Crystal	Symmetry	System	Theory	dNN(Mo–S) at q = +1 [Å]	Magnitude of the Mo displacement from its lattice site for defect charge +1 [Å]	dNN(Mo–S) at q = 0 [Å]	Magnitude of the Mo displacement from its lattice site for defect charge 0 [Å]	dNN(Mo–S) at q = -1 [Å]	Magnitude of the Mo displacement from its lattice site for defect charge -1 [Å]
Ge4Se3S	P-1	Mo on Ge's site, an ordered alloy, on the 2i site with 1 S + 2 Se neighbours at a mean 2.53 Å	HSE06 hybrid DFT	2.43	0.75	2.46	0.83	2.47	0.90